According to hybrid DFT (HSE06), ScO in R-3m, no. 166 (remark: doubtful) has a calculated gap between the highest occupied and lowest unoccupied levels of 0.000 eV.